| crystal | symmetry | system | theory | remark | DOS near E$_F$ (about ±0.2 eV) [states/eV per atom] |
|---|---|---|---|---|---|
| InSbTe3 | R3m | sheet, 3 layers | rev-vdW-DF2 | doubtful | 0.166 |
| RuWN (100) surface | P4/nmm | t$_{film}$ = 7.0 Å | r2SCAN meta-GGA | - | 0.620 |